Simulation summary

[r²SCAN] zinc-blende GaAs (space group F-43m), C on As's site next to Sn on Ga's site, charge 0, atom: Sn with 1 C at 2.21 Å and 3 As at 2.64 Å, part of the defect: ground-state Bader charge of Sn = 1.00 e